Computed values

We ran r2SCAN on Ni₃Sb [Pm3̄m, no. 221] and found that its reflectance at 450 nm is 45 %, its reflectance at 550 nm is 57 %, its reflectance at 633 nm is 64 % and its reflectance at 650 nm is 65 %. We ran r2SCAN on KO₅PaTi [C2/c, no. 15] and found that its effective hole mass along a direction tilted 6° from the c axis is 1.3 m₀, its effective mass of holes in the b direction is 4.0 m₀ and its hole effective mass at 6 degrees from the direction perpendicular to the bc plane is 18 m₀. We ran r2SCAN on MnPt₈Rh₂ [C2/m, no. 12] and found that its ΔEf is -0.19 eV/atom. We ran r2SCAN on Fe₃Mo [P4/mmm, no. 123] and found that its mean Bader effective charge QB of Mo is 0.22 e and its mean Bader effective charge QB of Fe is -0.07 e.